compound; case; method; remark; A_iso(⁶⁹Ga) [MHz]; axial hyperfine coupling constant b of ⁶⁹Ga (with A∥ = a + 2b) [MHz]
hexagonal GaN; Rh at an interstitial site, charge 0, spin 1/2, about C1 symmetry, nucleus: Ga with 4 N at 1.85 to 1.95 Å, 3.52 Å from the atom with the most spin; PBEsol on HSE06 geometries; the isotropic part lacks core polarization; 62.2; 6.86